Bis(ethylcyclopentadienyl)ruthenium adsorbed on a full inhibitor layer of 1,3-dimethylimidazol-2-ylidene (bound by IMe + H* → C5H9N2*; 0.7 per nm²) on non-crystalline SiO₂ with 4.1 surface OH groups per square nanometer (lateral cell area 1.45 nm², under 10 Pa of gas) was studied in transition-state theory on optB88-vdW//r²SCAN+rVV10 (remark: not checked against measurements; one patch of a glass that a learned potential made; the slab has a lower form; with estimated vibrations), where its log10 of the equilibrium fractional coverage by the intact molecule at 250 °C, ignoring reactions equals -2.5. Within transition-state theory on rev-vdW-DF2//r²SCAN+rVV10, HfI4 adsorbed on a full inhibitor layer of trimethoxy(propyl)silane (bound by Si(nPr)(OMe)3 → SiC6H15O3* + ½ H2; 1.9 per nm²) on bare Ru(0001) (1.57 nm² cell, gas at 10 Pa) (remark: not checked against measurements; with estimated vibrations) is found to have a log10 of the equilibrium fractional coverage by the intact molecule at 250 °C, ignoring reactions of -9.0. Within transition-state theory on HSE06-D3(BJ)//r²SCAN+rVV10, bis(ethylbenzene)molybdenum adsorbed on a full inhibitor layer of acetic acid (bound by AcOH + OH* → C2H3O2* + H2O; 5.4 per nm²) on non-crystalline Al₂O₃ with 7.2 surface OH groups per square nanometer (lateral cell area 1.11 nm², under 10 Pa of gas) (remark: not checked against measurements; one patch of a glass that a learned potential made; the reference layer relaxed to a lower form; the slab has a lower form; with estimated vibrations) is found to have a log10 of the equilibrium fractional coverage by the intact molecule at 250 °C, ignoring reactions of -7.8. Tricarbonyl(trimethylenemethane)ruthenium adsorbed on a full inhibitor layer of thiophene (bound by thiophene → C4H3S* + ½ H2; 3.9 per nm²), less one molecule per cell, on clean (100) surface of TiN (lateral cell area 1.78 nm², under 10 Pa of gas) was studied in transition-state theory on optB88-vdW//r²SCAN+rVV10 (remark: not checked against measurements; with estimated vibrations), where its log10 of the equilibrium fractional coverage by the intact molecule at 250 °C, ignoring reactions equals -0.9. Within transition-state theory on optB88-vdW//r²SCAN+rVV10, HfCl4 adsorbed on a full inhibitor layer of methanethiol (bound by MeSH → CH3S* + ½ H2; 6.1 per nm²) on bare Cu(111) (1.48 nm² cell, gas at 10 Pa) (remark: not checked against measurements; the inhibitors move aside, over an unknown barrier; with estimated vibrations) is found to have a log10 of the equilibrium fractional coverage by the intact molecule at 250 °C, ignoring reactions of -4.7. Within transition-state theory on rev-vdW-DF2//r²SCAN+rVV10, (cyclopentadienyl)trimethoxohafnium adsorbed on a full inhibitor layer of aniline (bound by aniline → C6H6N* + ½ H2; 2.0 per nm²), less one molecule per cell, on clean W(110) (lateral cell area 1.48 nm², under 10 Pa of gas) (remark: not checked against measurements; with estimated vibrations) is found to have a log10 of the equilibrium fractional coverage by the intact molecule at 250 °C, ignoring reactions of 0.0. Within transition-state theory on HSE06-D3(BJ)//r²SCAN+rVV10, HfCl4 adsorbed on a full inhibitor layer of hexafluoroacetylacetone (enol) (bound by Hhfac + NH2* → C5HO2F6* + NH3; 1.7 per nm²), less one molecule per cell, on amorphous Si3N4 with 4.3 NH2 and 4.3 NH per nm² (1.16 nm² cell, gas at 10 Pa) (remark: not checked against measurements; one patch of a glass that a learned potential made; the slab has a lower form; with estimated vibrations) is found to have a log10 of the equilibrium fractional coverage by the intact molecule at 250 °C, ignoring reactions of 0.0. Tricarbonyl(cycloheptatriene)molybdenum adsorbed on a full inhibitor layer of acetylacetone (enol) (bound by Hacac → C5H7O2* + ½ H2; 3.3 per nm²) on clean Mo(110) (lateral cell area 1.54 nm², under 10 Pa of gas) was studied in transition-state theory on r²SCAN+rVV10 (remark: not checked against measurements; with estimated vibrations), where its log10 of the equilibrium fractional coverage by the intact molecule at 250 °C, ignoring reactions equals -8.3.